{"compound": "In2Ga4Se3S3", "system": "nanosheet, uniaxially strained by +6% along a shortest lattice vector", "method": "DFT (PBEsol)", "remark": "doubtful", "shortest distance from Ga to its first shell of neighbours [Å]": 2.305}
{"compound": "pyrochlore Sb2Pb2O7", "method": "SCAN", "remark": "doubtful: the cells may differ in a second way, such as a distortion that only some of them made, so their differences needn't come from the stated change", "density of states within about 0.4 eV of the Fermi level [states/eV per atom]": 0.234}
{"compound": "Pt4Pd2GeSi2", "space_group": "No. 71", "method": "DFT (PBEsol)", "density of states within about 0.2 eV of the Fermi level [states/eV per atom]": 0.283}
{"compound": "Al4P2AsSb", "space_group": "P-42m", "method": "DFT (PBEsol)", "shear modulus (Hill average) [GPa]": 38.58, "Young's modulus (Hill average) [GPa]": 98.34, "elastic constant C11 [GPa]": 108.2, "elastic constant C12 [GPa]": 55.29, "elastic constant C13 [GPa]": 54.88}